Computed values

The reaction Hf(MeCp)2Me(OMe) → Hf(MeCp)2(OMe)* + Me* (opening one of the surface's Si-O bonds; Hf(MeCp)2Me(OMe) = methoxo(methyl)bis(methylcyclopentadienyl)hafnium) on amorphous SiO2 with 4.1 Si-CH3 per nm² (1.45 nm² cell, gas at 10 Pa) was studied in transition-state theory on optB88-vdW//r2SCAN+rVV10 (remark: r2SCAN+rVV10 missed its lab check on sticking probabilities; a lower path may exist; may include the release of crowding strain; one patch of a glass that a learned potential made; the slab may have a lower form), where its Arrhenius activation energy of the reaction from the adsorbed state (250 °C) equals 2.08 eV, its log10 of the rate constant of the reaction from the adsorbed state in s⁻¹ (250 °C) equals -9.5, its log10 of the reverse rate constant in s⁻¹ (250 °C) equals -11.5 and its log10 of the reaction probability per collision (250 °C) equals -19.6.
The reaction CHO2* + H2 → HCOOH + H* at a full inhibitor layer of HCOOH (bound by HCOOH + NH2* → CHO2* + NH3; 4.3 per nm²) on non-crystalline Si3N4 with 4.3 surface NH2 and 4.3 surface NH per square nanometer (1.16 nm² surface unit cell, gas-phase pressure of 10 Pa) was studied in transition-state theory on HSE06-D3(BJ)//r2SCAN+rVV10 (remark: r2SCAN+rVV10 missed its lab check on layers' densities and losses; its edge-sharing tetrahedra may be unusually reactive; one patch of a glass that a learned potential made; the slab has a lower form), where its Arrhenius activation energy of the reaction from the adsorbed state (250 °C) equals 1.98 eV, its log10 of the rate constant of the reaction from the adsorbed state in s⁻¹ (250 °C) equals -8.6, its log10 of the reverse rate constant in s⁻¹ (250 °C) equals 2.3 and its log10 of the reaction probability per collision (250 °C) equals -21.4.
The reaction MoCl5 → MoCl5* (between the inhibitors) at a full inhibitor layer of acetylacetone (enol) (bound by Hacac → C5H7O2* + ½ H2; 2.7 per nm²) on bare Co(0001) (1.47 nm² cell, gas at 10 Pa) was studied in transition-state theory on optB88-vdW//r2SCAN+rVV10 (remark: not checked against measurements; each molecule is taken to wait as the bound ion; from a constrained structure, not a true saddle; the adsorbed precursor is ionized, so this holds only at about one per cell; the inhibitors move aside, over an unknown barrier; the top may be a constrained point on the way into the layer; with estimated vibrations), where its Arrhenius activation energy of the reaction from the adsorbed state (400 °C) equals 2.13 eV, its log10 of the rate constant of the reaction from the adsorbed state in s⁻¹ (400 °C) equals -3.4 and its log10 of the forward rate per site in s⁻¹, ignoring the reverse reaction (400 °C) equals -4.6.
Within transition-state theory on r2SCAN+rVV10, the reaction Hf(MeCp)2Me(OMe) → C14H19HfO* + H* (by C-H scission; Hf(MeCp)2Me(OMe) = methoxo(methyl)bis(methylcyclopentadienyl)hafnium) on clean (111) facet of Cu (1.48 nm² surface unit cell, gas-phase pressure of 10 Pa) (remark: this method missed its lab check on sticking probabilities) is found to have a Arrhenius activation energy of the reaction from the adsorbed state (250 °C) of 1.00 eV, a log10 of the prefactor of the reaction from the adsorbed state in s⁻¹ (250 °C) of 10.9, a log10 of the rate constant of the reaction from the adsorbed state in s⁻¹ (250 °C) of 1.3, a log10 of the reverse rate constant in s⁻¹ (250 °C) of 2.3 and a log10 of the reaction probability per collision (250 °C) of -5.9.
Within transition-state theory on rev-vdW-DF2//r2SCAN+rVV10, the reaction Hf(NEtMe)4 → C12H31HfN4* + H* (by C-H scission; Hf(NEtMe)4 = tetrakis(ethylmethylamido)hafnium) at a full inhibitor layer of (dimethylamino)trimethylsilane (bound by SiMe3(NMe2) → SiC5H14N* + ½ H2; 2.0 per nm²) on clean (110) facet of W (1.48 nm² surface unit cell, gas-phase pressure of 10 Pa) (remark: not checked against measurements; its electronic state is in doubt; the inhibitors move aside, over an unknown barrier; with estimated vibrations) is found to have a Arrhenius activation energy of the reaction from the adsorbed state (250 °C) of 1.23 eV and a log10 of the rate constant of the reaction from the adsorbed state in s⁻¹ (250 °C) of -2.5.
Within transition-state theory on optB88-vdW//r2SCAN+rVV10, the reaction C5H7O2* + H2 → Hacac + H* at a full inhibitor layer of acetylacetone (enol) (bound by Hacac + OH* → C5H7O2* + H2O; 3.6 per nm²) on amorphous Al2O3 with 7.2×10¹⁴ OH/cm² (1.11 nm² surface unit cell, gas-phase pressure of 10 Pa) (remark: r2SCAN+rVV10 missed its lab check on layers' densities and losses; one patch of a glass that a learned potential made; the slab has a lower form) is found to have a Arrhenius activation energy of the reaction from the adsorbed state (250 °C) of 1.88 eV, a log10 of the rate constant of the reaction from the adsorbed state in s⁻¹ (250 °C) of -6.9, a log10 of the reverse rate constant in s⁻¹ (250 °C) of 12.3 and a log10 of the reaction probability per collision (250 °C) of -19.7.
The reaction [C6H5N]H* + TaCl5 → [C6H5N]TaCl4* + HCl at a full inhibitor layer of aniline (bound by aniline → C6H6N* + ½ H2; 2.6 per nm²) on clean (110) facet of Mo (1.54 nm² surface unit cell, gas-phase pressure of 10 Pa) was studied in transition-state theory on rev-vdW-DF2//r2SCAN+rVV10 (remark: not checked against measurements; with estimated vibrations), where its Arrhenius activation energy of the reaction from the adsorbed state (400 °C) equals 1.14 eV, its log10 of the rate constant of the reaction from the adsorbed state in s⁻¹ (400 °C) equals 4.7, its log10 of the reverse rate constant in s⁻¹ (400 °C) equals 8.6, its Arrhenius activation energy of desorption of the gaseous product (400 °C) equals 0.36 eV, its log10 of the rate constant of desorption of the gaseous product in s⁻¹ (400 °C) equals 12.5 and its log10 of the reaction probability per collision (400 °C) equals -7.4.
Within transition-state theory on ωB97M-V//r2SCAN+rVV10, the reaction OH* + triazole → C2H2N3* + H2O (triazole = 1,2,4-triazole) on amorphous HfO2 with 6.7 OH per nm² (1.19 nm² cell, gas at 10 Pa) (remark: r2SCAN+rVV10 missed its lab check on sticking probabilities; a lower path may exist; one patch of a glass that a learned potential made) is found to have a Arrhenius activation energy of the reaction from the adsorbed state (250 °C) of 0.74 eV, a log10 of the rate constant of the reaction from the adsorbed state in s⁻¹ (250 °C) of 5.6, a log10 of the reverse rate constant in s⁻¹ (250 °C) of 12.7 and a log10 of the reaction probability per collision (250 °C) of -0.1.
Within transition-state theory on rev-vdW-DF2//r2SCAN+rVV10, the reaction SiMe2(nOct)(NMe2) → C12H28NSi* + H* (by C-H scission; SiMe2(nOct)(NMe2) = (dimethylamino)dimethyl(octyl)silane) on bare Ru(0001) (1.57 nm² cell, gas at 10 Pa) (remark: this method missed its lab check on sticking probabilities; crowded by its periodic images) is found to have a Arrhenius activation energy of the reaction from the adsorbed state (250 °C) of 0.21 eV, a log10 of the rate constant of the reaction from the adsorbed state in s⁻¹ (250 °C) of 10.2, a log10 of the reverse rate constant in s⁻¹ (250 °C) of 5.4 and a log10 of the reaction probability per collision (250 °C) of 0.0.
Within transition-state theory on rev-vdW-DF2//r2SCAN+rVV10, the reaction [C4H9O3P]H* + MoCl5 → [C4H9O3P]MoCl4* + HCl at a full inhibitor layer of butylphosphonic acid (bound by BuPO3H2 + OH* → PC4H10O3* + H2O; 3.4 per nm²), less one molecule per cell, on amorphous TiO2 with 4.1×10¹⁴ OH/cm² (1.46 nm² surface unit cell, gas-phase pressure of 10 Pa) (remark: not checked against measurements; from a constrained structure, not a true saddle; one patch of a glass that a learned potential made; the products lie above the transition state; the reference layer relaxed to a lower form; with estimated vibrations) is found to have a Arrhenius activation energy of the reaction from the adsorbed state (400 °C) of 0.52 eV, a log10 of the rate constant of the reaction from the adsorbed state in s⁻¹ (400 °C) of 9.3 and a log10 of the reaction probability per collision (400 °C) of -1.9.
Within transition-state theory on r2SCAN+rVV10, the reaction O-H* + HfCl4 → O-HfCl3* + HCl at a full inhibitor layer of trimethoxy(propyl)silane (bound by Si(nPr)(OMe)3 + H* → SiC5H13O2* + CH4O; 1.6 per nm²) on amorphous Ta2O5 with 4.7×10¹⁴ OH/cm² (1.27 nm² surface unit cell, gas-phase pressure of 10 Pa) (remark: not checked against measurements; one patch of a glass that a learned potential made; the slab has a lower form; with estimated vibrations) is found to have a Arrhenius activation energy of the reaction from the adsorbed state (250 °C) of 0.65 eV, a log10 of the prefactor of the reaction from the adsorbed state in s⁻¹ (250 °C) of 13.1, a log10 of the rate constant of the reaction from the adsorbed state in s⁻¹ (250 °C) of 6.9, a log10 of the reverse rate constant in s⁻¹ (250 °C) of 10.2, a Arrhenius activation energy of desorption of the gaseous product (250 °C) of 0.34 eV and a log10 of the prefactor of desorption of the gaseous product in s⁻¹ (250 °C) of 15.5.
The reaction Ru(tmm)(CO)3 → Ru(tmm)(CO)2* + CO (Ru(tmm)(CO)3 = tricarbonyl(trimethylenemethane)ruthenium) at a full inhibitor layer of 3-hexyne (bound by hexyne + H* → C6H11*; 2.8 per nm²), less one molecule per cell, on Cu native-oxide surrogate, Cu2O(100) with 5.6 bridging OH per square nanometer (1.43 nm² surface unit cell, gas-phase pressure of 10 Pa) was studied in transition-state theory on HSE06-D3(BJ)//r2SCAN+rVV10 (remark: not checked against measurements; with estimated vibrations), where its Arrhenius activation energy of the reaction from the adsorbed state (250 °C) equals 2.25 eV, its log10 of the rate constant of the reaction from the adsorbed state in s⁻¹ (250 °C) equals -9.9, its log10 of the reverse rate constant in s⁻¹ (250 °C) equals 7.3 and its log10 of the reaction probability per collision (250 °C) equals -19.9.
Within transition-state theory on optB88-vdW//r2SCAN+rVV10, the reaction O-H* + SiMe3(NMe2) → O-SiMe3* + HNMe2 (SiMe3(NMe2) = (dimethylamino)trimethylsilane) on hydroxylated monoclinic ZrO2 (-111) surface with a bridging OH density of 4.5 nm⁻² (1.33 nm² surface unit cell, gas-phase pressure of 10 Pa) (remark: r2SCAN+rVV10 missed its lab check on sticking probabilities; includes a rearrangement of the surface) is found to have a Arrhenius activation energy of the reaction from the adsorbed state (250 °C) of 0.83 eV and a log10 of the rate constant of the reaction from the adsorbed state in s⁻¹ (250 °C) of 4.1.
The reaction [C4H9O3P]H* + Ru(EtCp)(dmpd) → [C4H9O3P]Ru(EtCp)* + Hdmpd (Ru(EtCp)(dmpd) = (2,4-dimethylpentadienyl)(ethylcyclopentadienyl)ruthenium) at a full inhibitor layer of butylphosphonic acid (bound by BuPO3H2 → PC4H10O3* + ½ H2; 5.6 per nm²), less one molecule per cell, on clean TiN(100) surface (1.78 nm² surface unit cell, gas-phase pressure of 10 Pa) was studied in transition-state theory on r2SCAN+rVV10 (remark: not checked against measurements; from a constrained structure, not a true saddle; with estimated vibrations), where its Arrhenius activation energy of the reaction from the adsorbed state (250 °C) equals 4.13 eV, its log10 of the prefactor of the reaction from the adsorbed state in s⁻¹ (250 °C) equals 13.6, its log10 of the rate constant of the reaction from the adsorbed state in s⁻¹ (250 °C) equals -26.2 and its log10 of the reaction probability per collision (250 °C) equals -40.0.
Within transition-state theory on ωB97M-V//r2SCAN+rVV10, the reaction PH2(tBu) → C4H10P* + H* (by P-H scission, with the H going to the surface's N or O, opening one of the surface's Si-N bonds; PH2(tBu) = (tert-butyl)phosphine) on amorphous Si2N2O slab bearing NH2 (1.7 nm⁻²), OH (3.4 nm⁻²) and NH (3.4 nm⁻²) (1.18 nm² surface unit cell, gas-phase pressure of 10 Pa) (remark: r2SCAN+rVV10 missed its lab check on sticking probabilities; its edge-sharing tetrahedra may be unusually reactive; one patch of a glass that a learned potential made; the slab has a lower form) is found to have a Arrhenius activation energy of the reaction from the adsorbed state (250 °C) of 1.93 eV, a log10 of the rate constant of the reaction from the adsorbed state in s⁻¹ (250 °C) of -7.1, a log10 of the reverse rate constant in s⁻¹ (250 °C) of -4.1 and a log10 of the forward rate per site in s⁻¹, ignoring the reverse reaction (250 °C) of -14.4.